Calculated properties

| formula | symmetry | case | theory | energy relative to the unstrained cell [meV/atom] | mean in-plane stress, positive in tension [GPa] |
|---|---|---|---|---|---|
| SnTiBa2O6 | P4/mmm | +2.4% equibiaxial strain in (001), other strain components zero | rigid-ion Morse (force field) | 15.81 | 7.351 |